Calculated properties

Formula  Case  Method  Remark  Initial-state chemical shift of the Ga 1s binding energy from its mean in the defect-free film [eV]  Initial-state Ga 1s core-level binding energy shift relative to the same atom in the defect-free structure [eV]
a-InGaZnO4 (low density, 4.75 g/cc)  Ga atom (bonded to 4 O; 3.59 Å from the defect) at interstitial H (charge -1; as H on metal; nearest metals Ga at 1.6 Å, Ga at 3.3 Å, Zn at 3.5 Å, Zn at 3.5 Å and Ga at 3.6 Å)  r2SCAN  not checked against measurements; a learned potential made the glass; usually not the lowest form at this charge; includes a lasting rearrangement of the glass; without the cell's charged background, about 0.2 eV higher per unit of positive charge; with the core hole its sign may differ  0.26  0.00